Simulation summary

compound; space group; system; theory; remark; result
methylated amorphous SiO2 with 2.8 Si-CH3/nm² and 1.4 OH/nm² (model of SiOCH); -; reaction O-H* + SiPh(OMe)3 → O-SiPh(OMe)2* + MeOH (SiPh(OMe)3 = trimethoxy(phenyl)silane), in-plane cell area 1.45 nm²; rev-vdW-DF2//r2SCAN+rVV10; "not checked against measurements; one patch of a glass that a learned potential made; the slab may have a lower form"; "E(adsorbed products) − E(separated reactants) -0.91 eV; reaction energy from the separated reactants to the separated products -0.51 eV; net reaction energy with reactants and products at infinite separation and the surface annealed -0.67 eV; desorption energy E_des of the gas-phase product 0.40 eV"
cleavage of the PdCl–O bond in gas-phase PdOCl; -; -; PBE0-D3(BJ)//ωB97X-D3(BJ); not checked against measurements; BDE(0 K) 2.54 eV
amorphous InGaZnO4; -; "Ga atom (neighbours O at 1.82, 1.83 and 1.85 Å; H at 1.63 Å; nearest metal Zn at 2.70 Å; 1.63 Å from the defect) at an O vacancy holding two H (charge +2; as one H on metal and a hydroxyl; the missing O was bonded to 1 In, 1 Ga and 1 Zn; nearest metals Zn at 1.9 Å, Ga at 2.0 Å, In at 2.5 Å, Ga at 2.7 Å and Ga at 3.1 Å)"; HSE06 ΔSCF on r2SCAN geometries; "not checked against measurements; a learned potential made the glass; without the cell's charged background, about 0.2 eV higher per unit of positive charge"; EB(Ga 2p) − ⟨EB(Ga 2p, defect-free film)⟩ 0.20 eV
clean Mo(110); -; N atom (bonded to 3 H, and to Mo of the surface) of intact adsorbed NH3, areal coverage of 0.89 per square nanometer; RPBE ΔSCF on r2SCAN+rVV10 geometries; -; N 1s binding energy (referenced to the Fermi level, calibrated to one measured line) 400.08 eV
monoclinic HfO2; P21/c; interstitial Ni, charge -1, spin 1/2, about C1 symmetry, nucleus: Hf with 7 O at 2.04 to 2.29 Å, 4.24 Å from the atom with the most spin; PBEsol on HSE06 geometries; "hardly checked against measurements for such a metal; this charge is never the stable one; the orbital term is left out, and may be large; the isotropic part lacks core polarization"; "A_iso(¹⁷⁷Hf) 52.2 MHz; ¹⁷⁷Hf dipolar HFC A_dip (A∥ = A_iso + 2A_dip) 1.28 MHz"
monoclinic (P21/c) Hf0.5Zr0.5O2 with Y on 12.5% of the cation sites, Ce on 6.25% of the cation sites and compensating vacancies on 3.12% of the O sites; -; stress-free, one quasi-random Hf13Zr13Y4Ce2O62 cell; PBEsol; "not checked against measurements; the polar phase is strongly distorted; a more distorted form of the stress-free polar phase is lower; the monoclinic phase is strongly distorted"; E − E_Pca2_1 -16.2 meV per formula unit
alpha-Al2O3; R-3c; N on O's site next to a vacancy of O, charge +2, spin 1/2, about C1 symmetry; DD-PBE0 on HSE06 geometries; -; "total spin population on the Al atoms 0.02 electrons; total spin population on the N atoms 0.83 electrons; total spin population on the O atoms 0.15 electrons"
free-standing (100) slab of polar orthorhombic (Pca21) Hf0.5Zr0.5O2 with 6 cation layers; -; polar axis c, Hf and Zr in alternate planes, 1×2 cell, bare, doped with 1 Sr for Hf and 1 O vacancy per 51 Å² cell, dopants in the middle layers; LDA on r2SCAN+rVV10 geometries; "not checked against measurements; its sign can depend on which middle layer the dopants took"; doping-induced change in the vacuum-level step (face with the higher undoped vacuum level minus face with the lower) -0.55 eV
an isolated pair of neutral Ti and Cs atoms; -; lowest electronic state found, classical scattering by the repulsive part of the potential, Cs striking Ti at rest, by laboratory energy; scalar-relativistic r2SCAN; not checked against measurements; "nuclear stopping cross section per target atom at a projectile energy of 378 eV 718 eV Å²; nuclear stopping cross section per target atom at a projectile energy of 1133 eV 1300 eV Å²; nuclear stopping cross section per target atom at a projectile energy of 3777 eV 2200 eV Å²; nuclear stopping cross section per target atom at a projectile energy of 11330 eV 3370 eV Å²"
otherwise H-terminated Si(110); -; "band of the torsion of SiH bonded to Ge (mixed with the bend of H bonded to two Si; one mode per cell) at the reacting site after the step SiH3* → SiH* + H2(g) (at two bonded surface atoms (Ge-SiH3 and Ge-H)), 1.3 nm² per periodic cell"; rev-vdW-DF2; the product may have lower forms; harmonic vibrational frequency 517 1/cm
Rh(100) with one Rh atom 1.8 Å below the surface replaced by N; -; N moves off-site on relaxation; r2SCAN+rVV10 on rescaled rev-vdW-DF2 geometries; the same calculation in rev-vdW-DF2 missed its lab check on pure metals; "reaction energy of N-for-Rh substitution by NH3 gas, with 3/2 H2(g) and solid Rh as by-products 1.53 eV; energy change on moving the impurity to this site from an equivalent site 3.7 Å below the surface -2.25 eV"
a-Si3N4 surface bearing 4.3 NH2 groups and 4.3 NH groups per nm²; -; "reaction [C4H7O2]* + MoO2Cl2 → Cl* + [C4H7O2]MoO2Cl at a full inhibitor layer of butanoic acid (bound by nPrCOOH + NH2* → C4H7O2* + NH3; 4.3 per nm²), in-plane cell area 1.16 nm²"; rev-vdW-DF2//r2SCAN+rVV10; "not checked against measurements; a higher saddle may lie on the way; from a constrained structure, not a true saddle; its edge-sharing tetrahedra may be unusually reactive; one patch of a glass that a learned potential made; other bonds change too; the slab has a lower form; the true top may be higher"; "apparent activation energy relative to the separated reactants 2.48 eV; activation energy from the adsorbed state 3.23 eV"
CHCHCHCC + O → CCHCHCC + OH reaction with all species adsorbed on Ru(10-11); -; -; r2SCAN+rVV10//rev-vdW-DF2; not checked against measurements; ΔrE for separately adsorbed species 0.31 eV
the reaction NiCp2* → Ni(Cp)* + (Cp)* on Ni/Si-terminated NiSi(111) precovered with 1.9 (Cp) per nm²; -; 1.54 nm² cell; harmonic transition-state theory on optB88-vdW//rev-vdW-DF2; "the same calculation in rev-vdW-DF2 missed its lab check on clean surfaces' barriers; DFT didn't follow the whole path; may be too fast, as any rise to the separated fragments isn't counted"; "log10 of the forward rate constant in s⁻¹ at 200 °C -0.6; log10 of the forward rate constant in s⁻¹ at 300 °C 1.7; log10 of the forward rate constant in s⁻¹ at 400 °C 3.4"
4H-SiC; P63mc; La on Si's site, 4H polytype, quasi-cubic (k) Si site, charge -1, no free-carrier scattering, averaged over directions; r2SCAN + T-matrix and Boltzmann transport; "this method missed its lab check on dopants that give free carriers; the defect's scattering is probably a little low; rough, as it's largely extrapolated to long waves"; lattice thermal conductivity (LTC) with 1 × 10^21 defects/cm^3 at T = 300 K 36.5 W/(m K)
In-substituted wurtzite GaN (8.33% cation-site substitution); -; single-domain (0001) epitaxial film, +3% biaxial strain, alloy modeled by one Ga44In4N48 SQS; r2SCAN+rVV10; not checked against measurements; "elastic modulus C11 297 GPa; elastic modulus C12 91 GPa; elastic modulus C13 87 GPa; elastic modulus C33 322 GPa; elastic modulus C44 95 GPa"
[1-10]-axis Σ11 (113) symmetric tilt CSL boundary in Au (fcc); -; -; r2SCAN; not checked against measurements; ideal work of separation 2.00 J m⁻²
gaseous PHEt; -; name: ethylhydridophosphorus; ωB97X-D3(BJ); -; "stockholder (Hirshfeld) charge on P 0.04 e; Hirshfeld charge of the lone H atom attached to the central P atom -0.01 e; Hirshfeld charge on the ethyl group -0.03 e; Hirshfeld spin population on the P atom 0.87; Hirshfeld ρs of the terminal H at the central P 0.03; Hirshfeld-integrated spin density on the ethyl moiety 0.10"
gas-phase DEA pathway of GaCl2(NC4H8) with GaCl2⁻ as the ionic fragment and NC4H8 as the neutral fragment; -; ligand: pyrrolidino; PBE0-D3(BJ)//ωB97X-D3(BJ); not checked against measurements; thermochemical threshold at 0 K -0.04 eV
clean Cu(111); -; "Br atom (in Br3Si; bonded to Si) of reacted SiBr4 (split into Br3Si (on Cu) and Br (on Cu)), areal coverage of 1.14 per square nanometer"; RPBE ΔSCF on r2SCAN+rVV10 geometries; "its lab check passed, but had no case like this; other products may be lower"; Br 3d5/2 binding energy (referenced to the Fermi level, calibrated to one measured line) 69.17 eV
Sb adatom on freestanding monolayer 1T-SnS2; -; -; rev-vdW-DF2; "its spin or shape changed in this method; such values missed their lab check"; "E(+2/+1) - E_VBM 0.04 eV; E_CBM - E(+2/+1) 1.44 eV; (+2/+1) charge transition level relative to the vacuum level -6.90 eV"
gas-phase reaction ZnEt2(PMe3) → ZnEt2 + PMe3; -; -; ωB97M-V//PBE0-D3(BJ); not checked against measurements; "bond dissociation enthalpy at 298 K 32.6 kJ mol⁻¹; G(products) − G(reactants) at 298 K and 1 bar -13 kJ mol⁻¹; G(products) − G(reactants) at 500 K and 1 bar -48 kJ mol⁻¹; G(products) − G(reactants) at 700 K and 1 bar -82 kJ mol⁻¹"
gaseous ScCl3(CO)⁺; -; doublet, cation of: carbonyltrichloroscandium; ωB97X-D3(BJ); -; "length of the shortest bond between central Sc and ligand Cl 2.204 angstrom; longest center-to-ligand Sc–Cl distance 2.354 angstrom; Sc–C interatomic distance 2.475 angstrom; minimum C-Sc-Cl angle 105 °; maximum bond angle θ(C-Sc-Cl) 114 °; smallest Cl–Sc–Cl bond angle 68 °"
the product complex of the gas-phase protolysis IrCl(CO)3 + CH3OH → Ir(CH3O)(CO)3 + HCl; -; singlet; PBE0-D3(BJ)//ωB97X-D3(BJ); not checked against measurements; H − H(separated reactants) at 298 K 44.4 kJ mol⁻¹